Calculated properties

Within rev-vdW-DF2, MoO2Cl2 adsorbed on bare Ni(100) (coverage 1.04 per nm², intact) (remark: at best metastable, as a reacted form is lower in r2SCAN+rVV10) is found to have a shortest bond from adsorbate Mo to surface Ni of 2.47 Å.